Hf₂Mo₃Cr (space group R-3m), neutral Mo-on-Cr antisite (Mo(Cr)), pure-element reservoirs, 24-atom supercell by DFT (r2SCAN) => defect formation energy -0.44 eV